DFT results

Al/Cu-terminated Pmmn Cu3Al(010) with a flat, clean surface (primitive surface cell, with the a axis shorter than b) was studied in r²SCAN + Boltzmann transport (remark: this method missed its lab check on pure metals), where its diffuseness 1 - p of electron scattering (share of drift momentum lost, 0 if specular) equals 0.154, its added resistivity times thickness per surface of a thick film (averaged over current directions) equals 2.16 μΩ cm nm, its added resistivity times thickness per surface of a thick film (current along [100]) equals 1.33 μΩ cm nm, its added resistivity times thickness per surface of a thick film (current along [001]) equals 3.00 μΩ cm nm, its diffuseness 1 - p of electron scattering (share of drift momentum lost, 0 if specular) (before relaxation) equals 0.155 and its added resistivity times thickness per surface of a thick film (if it were fully diffuse) equals 14.02 μΩ cm nm. Within PBEsol + Boltzmann transport, Ru(10-10) surface of hcp Ru with one chemisorbed N atom per cell (cut leaving the top layer 0.78 Å over the layer below, lateral cell area 92 Å²) (remark: the same calculation in r2SCAN missed its lab check) is found to have a diffuseness 1 - p of electron scattering (share of drift momentum lost, 0 if specular) of 0.717, an added resistivity times thickness per surface of a thick film (averaged over current directions) of 4.87 μΩ cm nm, an added resistivity times thickness per surface of a thick film (current along [1-210]) of 6.25 μΩ cm nm, an added resistivity times thickness per surface of a thick film (current along [0001]) of 3.48 μΩ cm nm, a diffuse-scattering cross-section per defect of 25.2 Å² and a rise in resistivity times thickness over the clean surface's, scaled to one defect per nm² of 1.71 μΩ cm nm. CaF2-type AuAl2(110) with a single adsorbed Cl atom per supercell (surface area per cell: 153 Å²) was studied in LAK + Boltzmann transport (remark: the same calculation in r2SCAN missed its lab check on pure metals; the bare face reconstructs in this cell), where its diffuseness 1 - p of electron scattering (share of drift momentum lost, 0 if specular) equals 0.380, its added resistivity times thickness per surface of a thick film (averaged over current directions) equals 6.75 μΩ cm nm, its added resistivity times thickness per surface of a thick film (current along [1-10]) equals 5.06 μΩ cm nm, its added resistivity times thickness per surface of a thick film (current along [001]) equals 8.45 μΩ cm nm, its diffuse-scattering cross-section per defect equals 15.2 Å² and its rise in resistivity times thickness over the clean surface's, scaled to one defect per nm² equals 2.70 μΩ cm nm. body-centered cubic Mo(110) covered by a thin melt-quenched TaN overlayer (layer with 45 atoms nm⁻², mean of 2 structures, cell cross-section 112 Å²) was studied in LAK + Boltzmann transport (remark: the same calculation in r2SCAN missed its lab check; a learned potential made the layer), where its diffuseness 1 - p of electron scattering (share of drift momentum lost, 0 if specular) equals 0.738, its added resistivity times thickness per surface of a thick film (averaged over current directions) equals 8.03 μΩ cm nm, its added resistivity times thickness per surface of a thick film (current along [001]) equals 9.46 μΩ cm nm and its added resistivity times thickness per surface of a thick film (current along [1-10]) equals 6.60 μΩ cm nm. F/Mo(100) (bcc) with one F adatom per cell (surface area per cell: 159 Å²) was studied in r²SCAN + Boltzmann transport (remark: this method missed its lab check; the bare face reconstructs in this cell), where its diffuseness 1 - p of electron scattering (share of drift momentum lost, 0 if specular) equals 0.674, its added resistivity times thickness per surface of a thick film equals 8.63 μΩ cm nm, its diffuse-scattering cross-section per defect equals 6.5 Å² and its rise in resistivity times thickness over the clean surface's, scaled to one defect per nm² equals 0.83 μΩ cm nm. Pd/Si-terminated Fe2P-type Pd2Si(0001) with a flat, clean surface (cut with its top layer 1.75 Å above the next (Pd/Si) layer, termination variant 1, 145 Å² surface cell) was studied in PBEsol + Boltzmann transport (remark: the same calculation in r2SCAN missed its lab check on pure metals), where its diffuseness 1 - p of electron scattering (share of drift momentum lost, 0 if specular) equals 0.061, its added resistivity times thickness per surface of a thick film equals 3.18 μΩ cm nm, its diffuseness 1 - p of electron scattering (share of drift momentum lost, 0 if specular) (before relaxation) equals 0.100 and its added resistivity times thickness per surface of a thick film (if it were fully diffuse) equals 51.79 μΩ cm nm. Within PBEsol + Boltzmann transport, fcc Rh(100) with a Cl coverage of 4.3 atoms/nm², randomly deposited and annealed (averaged over 2 independent structures, in-plane cell area 116 Å²) (remark: the same calculation in r2SCAN missed its lab check) is found to have a diffuseness 1 - p of electron scattering (share of drift momentum lost, 0 if specular) of 0.844 and an added resistivity times thickness per surface of a thick film of 5.65 μΩ cm nm. fcc Ir(111) with 7.8 C atoms per nm², deposited at random and annealed (mean of 2 samples, 102 Å² surface cell) was studied in LAK + Boltzmann transport (remark: the same calculation in r2SCAN missed its lab check), where its diffuseness 1 - p of electron scattering (share of drift momentum lost, 0 if specular) equals 0.817 and its added resistivity times thickness per surface of a thick film equals 4.84 μΩ cm nm. Al-terminated L12 Al3Sc(211) with a flat, clean surface (1×1 lateral periodicity) was studied in LAK + Boltzmann transport (remark: the same calculation in r2SCAN missed its lab check on pure metals), where its diffuseness 1 - p of electron scattering (share of drift momentum lost, 0 if specular) equals 0.646, its added resistivity times thickness per surface of a thick film (averaged over current directions) equals 15.44 μΩ cm nm, its added resistivity times thickness per surface of a thick film (current along [01-1]) equals 12.06 μΩ cm nm, its added resistivity times thickness per surface of a thick film (current along [1-1-1]) equals 18.84 μΩ cm nm, its diffuseness 1 - p of electron scattering (share of drift momentum lost, 0 if specular) (before relaxation) equals 0.671 and its added resistivity times thickness per surface of a thick film (if it were fully diffuse) equals 23.91 μΩ cm nm. Within PBEsol + Boltzmann transport, fcc Cu(111) with one substitutional Sn atom per cell in its top layer (surface area per cell: 89 Å²) (remark: the same calculation in r2SCAN missed its lab check) is found to have a diffuseness 1 - p of electron scattering (share of drift momentum lost, 0 if specular) of 0.448, an added resistivity times thickness per surface of a thick film of 5.18 μΩ cm nm, a diffuse-scattering cross-section per defect of 21.9 Å² and a rise in resistivity times thickness over the clean surface's, scaled to one defect per nm² of 2.53 μΩ cm nm. body-centered cubic Mo(100) covered by a thin melt-quenched SiO2 overlayer (layer with 40 atoms nm⁻², mean of 2 structures, cell cross-section 159 Å²) was studied in LAK + Boltzmann transport (remark: the same calculation in r2SCAN missed its lab check; a learned potential made the layer; the bare face reconstructs in this cell), where its diffuseness 1 - p of electron scattering (share of drift momentum lost, 0 if specular) equals 0.833 and its added resistivity times thickness per surface of a thick film equals 11.19 μΩ cm nm. Within LAK + Boltzmann transport, Si-terminated fluorite CoSi2(100) with a flat, clean surface (surface area per cell: 113 Å²) (remark: the same calculation in r2SCAN missed its lab check on pure metals; the bare face reconstructs in this cell) is found to have a diffuseness 1 - p of electron scattering (share of drift momentum lost, 0 if specular) of 0.641, an added resistivity times thickness per surface of a thick film of 10.43 μΩ cm nm, a diffuseness 1 - p of electron scattering (share of drift momentum lost, 0 if specular) (before relaxation) of 0.054 and an added resistivity times thickness per surface of a thick film (if it were fully diffuse) of 16.28 μΩ cm nm. CsCl-type NiAl(110) with 6.5 N atoms per nm², deposited at random and annealed (mean of 2 samples, 93 Å² surface cell) was studied in r²SCAN + Boltzmann transport (remark: this method missed its lab check on pure metals; some of the deposited atoms didn't stay), where its diffuseness 1 - p of electron scattering (share of drift momentum lost, 0 if specular) equals 0.888, its added resistivity times thickness per surface of a thick film (averaged over current directions) equals 12.30 μΩ cm nm, its added resistivity times thickness per surface of a thick film (current along [001]) equals 9.20 μΩ cm nm and its added resistivity times thickness per surface of a thick film (current along [1-10]) equals 15.40 μΩ cm nm. Within PBEsol + Boltzmann transport, L10 TiAl(111) with a flat, clean surface (1×1 lateral periodicity) (remark: the same calculation in r2SCAN missed its lab check on pure metals) is found to have a diffuseness 1 - p of electron scattering (share of drift momentum lost, 0 if specular) of 0.860, an added resistivity times thickness per surface of a thick film (averaged over current directions) of 15.26 μΩ cm nm, an added resistivity times thickness per surface of a thick film (current along [1-10]) of 12.91 μΩ cm nm, an added resistivity times thickness per surface of a thick film (current along [11-2]) of 17.62 μΩ cm nm, a diffuseness 1 - p of electron scattering (share of drift momentum lost, 0 if specular) (before relaxation) of 0.840 and an added resistivity times thickness per surface of a thick film (if it were fully diffuse) of 17.76 μΩ cm nm. Al-terminated D022 Al3Ti(001) with a flat, clean surface (primitive surface cell) was studied in r²SCAN + Boltzmann transport (remark: this method missed its lab check on pure metals), where its diffuseness 1 - p of electron scattering (share of drift momentum lost, 0 if specular) equals 0.232, its added resistivity times thickness per surface of a thick film equals 5.57 μΩ cm nm, its diffuseness 1 - p of electron scattering (share of drift momentum lost, 0 if specular) (before relaxation) equals 0.235 and its added resistivity times thickness per surface of a thick film (if it were fully diffuse) equals 24.00 μΩ cm nm. Within PBEsol+SOC + Boltzmann transport, fcc Ir(100) capped with a thin melt-quenched IrO2 layer (layer with 43 atoms nm⁻², mean of 2 structures, cell cross-section 118 Å²) (remark: the same calculation in r2SCAN missed its lab check; a learned potential made the layer) is found to have a diffuseness 1 - p of electron scattering (share of drift momentum lost, 0 if specular) of 0.886 and an added resistivity times thickness per surface of a thick film of 6.81 μΩ cm nm. L12 Al3Li(111) with a flat, clean surface (1×1 lateral periodicity) was studied in r²SCAN + Boltzmann transport (remark: this method missed its lab check on pure metals), where its diffuseness 1 - p of electron scattering (share of drift momentum lost, 0 if specular) equals 0.688, its added resistivity times thickness per surface of a thick film equals 9.96 μΩ cm nm, its diffuseness 1 - p of electron scattering (share of drift momentum lost, 0 if specular) (before relaxation) equals 0.684 and its added resistivity times thickness per surface of a thick film (if it were fully diffuse) equals 14.48 μΩ cm nm. Within PBEsol + Boltzmann transport, (010) face of MnP-type NiSi with an isolated Ti adatom in each surface cell (surface area per cell: 114 Å²) (remark: the same calculation in r2SCAN missed its lab check on pure metals) is found to have a diffuseness 1 - p of electron scattering (share of drift momentum lost, 0 if specular) of 0.766, an added resistivity times thickness per surface of a thick film (averaged over current directions) of 16.65 μΩ cm nm, an added resistivity times thickness per surface of a thick film (current along [100]) of 12.74 μΩ cm nm, an added resistivity times thickness per surface of a thick film (current along [001]) of 20.55 μΩ cm nm, a diffuse-scattering cross-section per defect of 42.4 Å² and a rise in resistivity times thickness over the clean surface's, scaled to one defect per nm² of 9.21 μΩ cm nm. CsCl-type IrAl(110) with one surface Ir vacancy per cell (surface area per cell: 101 Å²) was studied in r²SCAN + Boltzmann transport (remark: this method missed its lab check on pure metals; a wider cell would probably scatter more), where its diffuseness 1 - p of electron scattering (share of drift momentum lost, 0 if specular) equals 0.419, its added resistivity times thickness per surface of a thick film (averaged over current directions) equals 18.22 μΩ cm nm, its added resistivity times thickness per surface of a thick film (current along [001]) equals 12.94 μΩ cm nm, its added resistivity times thickness per surface of a thick film (current along [1-10]) equals 23.32 μΩ cm nm, its diffuse-scattering cross-section per defect equals 17.3 Å² and its rise in resistivity times thickness over the clean surface's, scaled to one defect per nm² equals 7.54 μΩ cm nm. Within PBEsol+SOC + Boltzmann transport, P-3m1 Pt2Al3(01-12) with one adsorbed Cl atom per cell (surface area per cell: 151 Å²) (remark: the same calculation in r2SCAN missed its lab check on pure metals) is found to have a diffuseness 1 - p of electron scattering (share of drift momentum lost, 0 if specular) of 0.583, an added resistivity times thickness per surface of a thick film (averaged over current directions) of 17.40 μΩ cm nm, an added resistivity times thickness per surface of a thick film (current along [2-1-10]) of 4.78 μΩ cm nm, an added resistivity times thickness per surface of a thick film (current along [01-1-1]) of 30.33 μΩ cm nm, a diffuse-scattering cross-section per defect of 5.9 Å² and a rise in resistivity times thickness over the clean surface's, scaled to one defect per nm² of 1.78 μΩ cm nm. Within PBEsol + Boltzmann transport, Si-terminated C54 TiSi2(010) under a thin melt-quenched TiN layer (layer of 44 atoms per nm², mean of 2 samples, cut with its top layer 0.72 Å above the next (Ti) layer, 163 Å² surface cell, with a the shortest axis and c the longest) (remark: the same calculation in r2SCAN missed its lab check on pure metals; a learned potential made the layer; the bare face reconstructs in this cell; so thin a layer can crystallize, which makes the result depend on the cell) is found to have a diffuseness 1 - p of electron scattering (share of drift momentum lost, 0 if specular) of 0.799, an added resistivity times thickness per surface of a thick film (averaged over current directions) of 15.49 μΩ cm nm, an added resistivity times thickness per surface of a thick film (current along [100]) of 14.73 μΩ cm nm and an added resistivity times thickness per surface of a thick film (current along [001]) of 16.27 μΩ cm nm. pristine Ru-terminated (100) surface of CsCl-type RuSi (1×1 lateral periodicity) was studied in PBEsol + Boltzmann transport (remark: the same calculation in r2SCAN missed its lab check on pure metals), where its diffuseness 1 - p of electron scattering (share of drift momentum lost, 0 if specular) equals 0.155, its added resistivity times thickness per surface of a thick film equals 4.86 μΩ cm nm, its diffuseness 1 - p of electron scattering (share of drift momentum lost, 0 if specular) (before relaxation) equals 0.067 and its added resistivity times thickness per surface of a thick film (if it were fully diffuse) equals 31.36 μΩ cm nm. Within PBEsol+SOC + Boltzmann transport, MnP-type PtSi with a smooth, uncontaminated (010) surface (surface area per cell: 134 Å²) (remark: the same calculation in r2SCAN missed its lab check on pure metals) is found to have a diffuseness 1 - p of electron scattering (share of drift momentum lost, 0 if specular) of 0.315, an added resistivity times thickness per surface of a thick film (averaged over current directions) of 8.74 μΩ cm nm, an added resistivity times thickness per surface of a thick film (current along [100]) of 10.89 μΩ cm nm, an added resistivity times thickness per surface of a thick film (current along [001]) of 6.41 μΩ cm nm, a diffuseness 1 - p of electron scattering (share of drift momentum lost, 0 if specular) (before relaxation) of 0.322 and an added resistivity times thickness per surface of a thick film (if it were fully diffuse) of 27.76 μΩ cm nm. CsCl-type OsAl(110) roughened by a half-monolayer strip of its own atoms between two straight steps (inter-step distance around 12.7 Å, slab cross-section 76 Å²) was studied in PBEsol+SOC + Boltzmann transport (remark: the same calculation in r2SCAN missed its lab check on pure metals; the bare face reconstructs in a wider cell), where its diffuseness 1 - p of electron scattering (share of drift momentum lost, 0 if specular) equals 0.602, its added resistivity times thickness per surface of a thick film (averaged over current directions) equals 7.00 μΩ cm nm, its added resistivity times thickness per surface of a thick film (current along [001], parallel to the steps) equals 2.61 μΩ cm nm and its added resistivity times thickness per surface of a thick film (current along [1-10], across the steps) equals 11.31 μΩ cm nm. Within PBEsol + Boltzmann transport, Si-terminated C54 TiSi2(010) with one adsorbed H atom per cell (cut with its top layer 0.72 Å above the next (Ti) layer, 163 Å² surface cell, with a the shortest axis and c the longest) (remark: the same calculation in r2SCAN missed its lab check on pure metals; the bare face reconstructs in this cell) is found to have a diffuseness 1 - p of electron scattering (share of drift momentum lost, 0 if specular) of 0.530, an added resistivity times thickness per surface of a thick film (averaged over current directions) of 10.26 μΩ cm nm, an added resistivity times thickness per surface of a thick film (current along [100]) of 7.30 μΩ cm nm, an added resistivity times thickness per surface of a thick film (current along [001]) of 13.37 μΩ cm nm, a diffuse-scattering cross-section per defect of 17.6 Å² and a rise in resistivity times thickness over the clean surface's, scaled to one defect per nm² of 3.40 μΩ cm nm. Within LAK + Boltzmann transport, Os2Al3-type Ru2Al3(110) with 16.1 O atoms/nm², randomly deposited and annealed (averaged over 2 independent structures, in-plane cell area 155 Å²) (remark: the same calculation in r2SCAN missed its lab check on pure metals; a lower electronic state was found but not used) is found to have a diffuseness 1 - p of electron scattering (share of drift momentum lost, 0 if specular) of 0.852, an added resistivity times thickness per surface of a thick film (averaged over current directions) of 43.72 μΩ cm nm, an added resistivity times thickness per surface of a thick film (current along [1-10]) of 27.71 μΩ cm nm and an added resistivity times thickness per surface of a thick film (current along [001]) of 59.75 μΩ cm nm. hcp Ru(10-10) with a thin melt-quenched SiOCH overlayer (63 at./nm² overlayer, 2-sample average, termination with as-cut d_12 = 0.78 Å, surface cell A = 92 Å²) was studied in LAK + Boltzmann transport (remark: the same calculation in r2SCAN missed its lab check; a learned potential made the layer), where its diffuseness 1 - p of electron scattering (share of drift momentum lost, 0 if specular) equals 0.813, its added resistivity times thickness per surface of a thick film (averaged over current directions) equals 5.50 μΩ cm nm, its added resistivity times thickness per surface of a thick film (current along [1-210]) equals 7.45 μΩ cm nm and its added resistivity times thickness per surface of a thick film (current along [0001]) equals 3.55 μΩ cm nm. Within PBEsol + Boltzmann transport, fcc Al(111) with an O coverage of 3.6 atoms/nm², randomly deposited and annealed (averaged over 2 independent structures, in-plane cell area 111 Å²) (remark: the same calculation in r2SCAN missed its lab check; the samples are probably one ordered structure) is found to have a diffuseness 1 - p of electron scattering (share of drift momentum lost, 0 if specular) of 0.919 and an added resistivity times thickness per surface of a thick film of 8.21 μΩ cm nm. Within r²SCAN + Boltzmann transport, Al-terminated L12 Al3Sc(100) under a thin melt-quenched TiN layer (layer of 43 atoms per nm², mean of 2 samples, 134 Å² surface cell) (remark: this method missed its lab check on pure metals; a learned potential made the layer; so thin a layer can crystallize, which makes the result depend on the cell) is found to have a diffuseness 1 - p of electron scattering (share of drift momentum lost, 0 if specular) of 0.816 and an added resistivity times thickness per surface of a thick film of 21.87 μΩ cm nm. Ni-terminated δ-Ni2Si(001) with a flat, clean surface (cut with its top layer 0.64 Å above the next (Si) layer, primitive surface cell) was studied in LAK + Boltzmann transport (remark: the same calculation in r2SCAN missed its lab check on pure metals), where its diffuseness 1 - p of electron scattering (share of drift momentum lost, 0 if specular) equals 0.162, its added resistivity times thickness per surface of a thick film (averaged over current directions) equals 2.97 μΩ cm nm, its added resistivity times thickness per surface of a thick film (current along [010]) equals 3.67 μΩ cm nm, its added resistivity times thickness per surface of a thick film (current along [100]) equals 2.27 μΩ cm nm, its diffuseness 1 - p of electron scattering (share of drift momentum lost, 0 if specular) (before relaxation) equals 0.153 and its added resistivity times thickness per surface of a thick film (if it were fully diffuse) equals 18.38 μΩ cm nm. Within LAK + Boltzmann transport, D019 Al3Y(0001) under a thin melt-quenched Al2O3 layer (layer of 51 atoms per nm², mean of 2 samples, 137 Å² surface cell) (remark: the same calculation in r2SCAN missed its lab check on pure metals; a learned potential made the layer) is found to have a diffuseness 1 - p of electron scattering (share of drift momentum lost, 0 if specular) of 0.791 and an added resistivity times thickness per surface of a thick film of 45.36 μΩ cm nm. Within LAK + Boltzmann transport, MnP-type PdSi(010) under a thin melt-quenched SiO2 layer (layer of 39 atoms per nm², mean of 2 samples, 137 Å² surface cell) (remark: the same calculation in r2SCAN missed its lab check on pure metals; a learned potential made the layer) is found to have a diffuseness 1 - p of electron scattering (share of drift momentum lost, 0 if specular) of 0.921, an added resistivity times thickness per surface of a thick film (averaged over current directions) of 20.85 μΩ cm nm, an added resistivity times thickness per surface of a thick film (current along [100]) of 16.12 μΩ cm nm and an added resistivity times thickness per surface of a thick film (current along [001]) of 25.59 μΩ cm nm.